Compound	Symmetry	System	Method	Remark	Result
Pd3CuGa2 (110)	P4/mmm, tetragonal	6.6 Å thin film	TM	doubtful: it includes the strain energy of another functional's geometry	specific surface energy 1.4 J/m2
CdSnZnO3 (010)	P21/m, monoclinic	6.6 Å thin film	LDA	doubtful: it includes the strain energy of another functional's geometry	specific surface energy 0.9 J/m2
RbZn4As3	P4/mmm, tetragonal	neutral interstitial fluorine atom, 32-atom cell, chemical potentials of the pure elements	GGA-PBEsol	-	defect formation enthalpy ΔH_f -2.4 eV
Pd3In	Pm-3m, cubic	tin replacing indium, 1 in every 8 substituted	HSE12s	-	average DOS within approximately ±0.4 eV of the Fermi level 0.446 states/eV per atom
Sc3ZrGa12	P4/mmm, tetragonal	neutral gallium vacancy (site 2 of 5), 32-atom supercell	r²SCAN	doubtful	average DOS within approximately ±0.4 eV of the Fermi level 0.328 states/eV per atom
ordered Sc3In0.5Ga0.5	P4/mmm, tetragonal	-	r²SCAN	-	a-axis lattice constant 4.457 Å; c-axis length 8.885 Å
AgInHfS3	Cmcm	-	PET-OMat-S (machine-learned potential)	without LO-TO splitting	ω_max(Γ) 360 cm^-1
B2 CoFe	Pm-3m, cubic	lithium replacing iron, 1 in every 16 substituted	r²SCAN	-	a-axis lattice constant 2.832 Å; ⟨d_NN⟩ (dopant site, 8-fold coordination) 2.481 Å; volumetric strain based on volume per atom -0.707 %
ordered Ca3Sn0.5Si0.5O	Fm-3m, cubic	-	SevenNet-l3i5 (machine-learned potential)	-	E_f -1.5 eV/atom
Nb4Ag3	P6/mmm, hexagonal	-	HSE	-	average DOS within approximately ±0.4 eV of the Fermi level 0.762 states/eV per atom
ordered In0.75Ga0.25Se0.75S0.25	Pm, monoclinic	2D sheet, number of layers: 1	r2SCAN+D4	-	E_f -0.6 eV/atom
Sr2CaInN	P4/mmm, tetragonal	lead replacing strontium, 1 in every 16 substituted	vdW-DF2	-	average DOS within approximately ±0.4 eV of the Fermi level 0.816 states/eV per atom
HfV2Ga4 (101)	I4/mmm, tetragonal	16.0 Å thin film	HSEsol	-	average DOS within approximately ±0.2 eV of the Fermi level 0.347 states/eV per atom
Si35C33O2	P3, trigonal	far configuration	HSE	-	theoretical widest DOS gap near the Fermi level E_F 2.282 eV
Li2EuGeS4	I-42m, tetragonal	cadmium replacing lithium, 1 in every 8 substituted	GGA-PBEsol	-	a-axis lattice constant 6.521 Å; c-axis length 7.520 Å; ⟨d_NN⟩ (dopant site, 4-fold coordination) 2.522 Å; volumetric strain based on volume per atom 1.673 %
ordered Cs0.5K0.5ClF	I4mm, tetragonal	barium replacing cesium, 1 in every 5 substituted	HSE	-	theoretical widest DOS gap near the Fermi level E_F 2.473 eV; theoretical highest occupied to lowest unoccupied eigenvalue gap 2.473 eV; net μ_spin per cell 1 Bohr magnetons; highest spin magnetic moment among all atomic sites 0.458 Bohr magnetons
α-tungsten diphosphide (010)	-	7.9 Å thin film	SOGGA	-	average DOS within approximately ±0.2 eV of the Fermi level 0.536 states/eV per atom
CaNi3CuB	P6/mmm	Au substituting for Cu, 1 in 6	r²SCAN	-	average DOS within approximately ±0.4 eV of the Fermi level 0.360 states/eV per atom
MgAl2GeN4	Pm, monoclinic	neutral magnesium-on-germanium antisite, 32-atom cell, chemical potentials of the pure elements	PBEsol+D3	doubtful: it includes the strain energy of another functional's geometry	defect formation enthalpy ΔH_f 2.1 eV
RbMgAgTe2	I-4m2, tetragonal	-	SOGGA	-	electron effective mass m* 0.15 m0
HfZrCSb	P-3m1, trigonal	neutral interstitial carbon, 32-atom cell, chemical potentials of the pure elements	GGA-PBEsol	-	defect formation enthalpy ΔH_f 2.2 eV
YbMgGe (100)	Pnma, orthorhombic	3.6 Å thin film	HSE	-	theoretical smallest valence-to-conduction band gap at the same k-point 0.600 eV
TlCrOsO6	P312	(11-20) surface, 10.2 Å film	HISS	doubtful: it includes the strain energy of another functional's geometry	specific surface energy -0.2 J/m2
NbW8	I4/mmm, tetragonal	-	GGA-PBEsol	-	average DOS within approximately ±0.4 eV of the Fermi level 0.426 states/eV per atom
LiBaBO3	P21/c, monoclinic	germanium replacing boron, 1 in every 8 substituted	r2SCAN+rVV10	-	net μ_spin per cell 1 Bohr magnetons; highest spin magnetic moment among all atomic sites 0.128 Bohr magnetons
Zr2CoGa	P21/m, monoclinic	molybdenum replacing zirconium (16-fold site), 1 in every 16 substituted	GGA-PBEsol	-	substitution energy E_sub 1.2 eV
La2AsSe	I41/amd, tetragonal	-	PET-OMAD-S (machine-learned potential)	without LO-TO splitting	ω_max(Γ) 147 cm^-1
La3PSe2 (001)	Immm, orthorhombic	6.4 Å thin film	HSE	-	theoretical band gap 0.0 eV
TaPdZn2	P4/mmm	(110) surface, 10.1 Å film	r2SCAN+SOC	-	specific surface energy 1.9 J/m2
La2Ni4P3	I-4m2, tetragonal	-	LDA	doubtful: it includes the strain energy of another functional's geometry	E_f -0.9 eV/atom
ordered In0.5Ga0.5As (100)	P-4m2, tetragonal	18.7 Å thin film	GGA-PBEsol	-	E_vac − E_CBM 4.4 eV
AlB2-type scandium diboride	-	calcium replacing scandium, 1 in every 8 substituted	GGA-PBEsol	-	substitution energy E_sub 2.8 eV